Simulation summary

At the r²SCAN+rVV10 level, WF<sub>6</sub> on Si-CH<sub>3</sub>-terminated α-cristobalite SiO<sub>2</sub>(101) (4.9 Si-CH<sub>3</sub> per nm²) (coverage 0.61 × 10¹⁴ cm⁻², molecular state) (remark: at best metastable, as a reacted form is lower in r2SCAN+rVV10) shows a slab deformation energy of 0.02 eV, an E<sub>def</sub>(adsorbate) of 0.00 eV, an interaction term of the adsorption energy, with adsorbate and surface in their deformed geometries of -0.29 eV and an adsorption energy contribution from nonlocal vdW correlation of -0.22 eV.
At the r2SCAN meta-GGA level, nitrogen substituting for oxygen in amorphous indium gallium zinc oxide (In:Ga:Zn = 10:1:1) (charge +1, as N bonded to an O, with O bonded to In at 2.14 Å, In at 2.22 Å, and N bonded to In at 2.14 Å, In at 2.16 Å, In at 2.23 Å) (remark: a learned potential made the glass) shows a length of the O–N bond of 1.467 angstrom, a highest defect-mode frequency in the harmonic, fixed-host approximation of 872 cm-1, a net charge on that O (Bader partitioning) of -0.89 e and a net charge on that N (Bader partitioning) of -0.83 e.